compound & symmetry & case & theory & result \\
\hline
titanium tungsten silicide (TiWSi$_4$) & F222 & - & PBEsol & formation energy per atom -0.54 eV atom⁻¹ \\
S$_6$SeZn$_7$ & Imm2 & -0.5% biaxial strain in the (001) plane & PBEsol & effective mass of electrons 0.16 m0 \\
MoS$_3$SeTa & P3m1 & +2% uniaxial strain along [1-100], other dimensions held & rev-vdW-DF2 & mean nearest-neighbour distance 2.469 Å; shortest Ta–neighbor distance in the first coordination shell 2.454 Å; largest Ta–ligand distance in the first coordination shell 2.601 Å \\
CdHg3S3Te & Pmm2 & - & PBEsol & formation energy per atom -0.12 eV atom⁻¹ \\